DFT results

Crystal  System  Method  Remark  Result
clean W(110)  reaction MoOCl4 → MoOCl3* + Cl* at a full inhibitor layer of butanal (bound by butanal → C4H7O* + ½ H2; 4.0 per nm²), less one molecule per cell,, A = 1.48 nm², P = 10 Pa  transition-state theory on optB88-vdW//r2SCAN+rVV10  not checked against measurements; from a constrained structure, not a true saddle; the inhibitors move aside, over an unknown barrier; with estimated vibrations  Arrhenius activation energy for reaction from the adsorbed state (400 °C) 0.51 eV; log10 of the surface reaction rate constant relative to the adsorbed state, k in s⁻¹, T = 400 °C 9.4; common logarithm of the rate coefficient for the reverse process (per second) at 400 °C 9.4; log10 of forward reaction events per site per second at 400 °C, disregarding the reverse reaction 4.1
non-crystalline Si3N4 with 4.3 surface NH2 and 4.3 surface NH per square nanometer  reaction N-H* + Hf(NMe2)4 → N-Hf(NMe2)3* + HNMe2 (Hf(NMe2)4 = tetrakis(dimethylamido)hafnium) at a full inhibitor layer of 2,2,6,6-tetramethyl-3,5-heptanedione (enol) (bound by Hthd + NH2* → C11H19O2* + NH3; 1.7 per nm²), A = 1.16 nm², P = 10 Pa  transition-state theory on optB88-vdW//r2SCAN+rVV10  not checked against measurements; from a constrained structure, not a true saddle; its edge-sharing tetrahedra may be unusually reactive; one patch of a glass that a learned potential made; the slab has a lower form; with estimated vibrations  Arrhenius activation energy for reaction from the adsorbed state (250 °C) 6.32 eV; log10 of the surface reaction rate constant relative to the adsorbed state, k in s⁻¹, T = 250 °C -52.3; log10 of the reactive sticking coefficient at 250 °C -63.6
methylated a-SiO2 slab modeling SiOCH, bearing 2.8 Si-CH3 groups and 1.4 OH groups per nm²  reaction [C4H10O3P]* + Ru(chd)(CO)3 → [C4H10O3P]Ru(chd)(CO)2* + CO (Ru(chd)(CO)3 = tricarbonyl(1,3-cyclohexadiene)ruthenium) at a full inhibitor layer of butylphosphonic acid (bound by BuPO3H2 + OH* → PC4H10O3* + H2O; 0.7 per nm²), A = 1.45 nm², P = 10 Pa  transition-state theory on optB88-vdW//r2SCAN+rVV10  not checked against measurements; an unconfirmed saddle; one patch of a glass that a learned potential made; the slab may have a lower form; with estimated vibrations  Arrhenius activation energy for reaction from the adsorbed state (250 °C) 2.37 eV; log10 of the surface reaction rate constant relative to the adsorbed state, k in s⁻¹, T = 250 °C -11.3; common logarithm of the rate coefficient for the reverse process (per second) at 250 °C 3.3; log10 of the reactive sticking coefficient at 250 °C -21.9
amorphous HfO2 with 6.7 OH per nm²  reaction O-H* + HfCp(NMe2)3 → O-Hf(C5H5)(NMe2)2* + HNMe2 (HfCp(NMe2)3 = (cyclopentadienyl)tris(dimethylamido)hafnium) at a full inhibitor layer of benzenethiol (bound by PhSH + OH* → C6H5S* + H2O; 4.2 per nm²), less one molecule per cell,, 1.19 nm² cell, gas at 10 Pa  transition-state theory on r2SCAN+rVV10  not checked against measurements; a surface atom is drawn up, over an unknown barrier; from a constrained structure, not a true saddle; one patch of a glass that a learned potential made; the true top may be higher; with estimated vibrations  Arrhenius activation energy for reaction from the adsorbed state (250 °C) 0.87 eV; lg(A/s⁻¹) for the forward reaction of the adsorbed reactant, T = 250 °C 8.1; log10 of the surface reaction rate constant relative to the adsorbed state, k in s⁻¹, T = 250 °C -0.3; common logarithm of the rate coefficient for the reverse process (per second) at 250 °C 6.7; log10 of the reactive sticking coefficient at 250 °C -11.8
TiN(100) (clean surface)  reaction TiCl4 → TiCl3* + Cl* at a full inhibitor layer of butanethiol (bound by BuSH → C4H9S* + ½ H2; 5.6 per nm²), A = 1.78 nm², P = 10 Pa  transition-state theory on optB88-vdW//r2SCAN+rVV10  not checked against measurements; from a constrained structure, not a true saddle; the inhibitors move aside, over an unknown barrier; the reference layer relaxed to a lower form; the top may be a constrained point on the way into the layer; with estimated vibrations  Arrhenius activation energy for reaction from the adsorbed state (250 °C) 2.75 eV; log10 of the surface reaction rate constant relative to the adsorbed state, k in s⁻¹, T = 250 °C -14.4; log10 of forward reaction events per site per second at 250 °C, disregarding the reverse reaction -22.8
bare Ru(0001)  reaction Ru(cymene)(chd) → C16H21Ru* + H* (by C-H scission; Ru(cymene)(chd) = (1,3-cyclohexadiene)(p-cymene)ruthenium) at a full inhibitor layer of acetylacetone (enol) (bound by Hacac → C5H7O2* + ½ H2; 2.5 per nm²), less one molecule per cell,, 1.57 nm² cell, gas at 10 Pa  transition-state theory on optB88-vdW//r2SCAN+rVV10  not checked against measurements; the top may be a constrained point on the way into the layer; with estimated vibrations  Arrhenius activation energy for reaction from the adsorbed state (250 °C) 0.85 eV; log10 of the surface reaction rate constant relative to the adsorbed state, k in s⁻¹, T = 250 °C 4.1; log10 of the reactive sticking coefficient at 250 °C -4.5
clean Cu(111)  reaction HfCp(NMe2)3 → C11H22HfN3* + H* (by C-H scission; HfCp(NMe2)3 = (cyclopentadienyl)tris(dimethylamido)hafnium) at a full inhibitor layer of acetic acid (bound by AcOH → C2H3O2* + ½ H2; 6.7 per nm²), less one molecule per cell,, A = 1.48 nm², P = 10 Pa  transition-state theory on rev-vdW-DF2//r2SCAN+rVV10  not checked against measurements; an unconfirmed saddle; with estimated vibrations  Arrhenius activation energy for reaction from the adsorbed state (250 °C) 1.09 eV; log10 of the surface reaction rate constant relative to the adsorbed state, k in s⁻¹, T = 250 °C 2.2; log10 of the reactive sticking coefficient at 250 °C -13.2
a-Al2O3 with an OH site density of 7.2 sites/nm²  reaction [C6H6N]* + Mo(CO)6 → [C6H6N]Mo(CO)5* + CO at a full inhibitor layer of aniline (bound by aniline + OH* → C6H6N* + H2O; 4.5 per nm²), A = 1.11 nm², P = 10 Pa  transition-state theory on optB88-vdW//r2SCAN+rVV10  not checked against measurements; from a constrained structure, not a true saddle; one patch of a glass that a learned potential made; the slab has a lower form; with estimated vibrations  Arrhenius activation energy for reaction from the adsorbed state (250 °C) 6.07 eV; log10 of the surface reaction rate constant relative to the adsorbed state, k in s⁻¹, T = 250 °C -46.2; log10 of the reactive sticking coefficient at 250 °C -59.2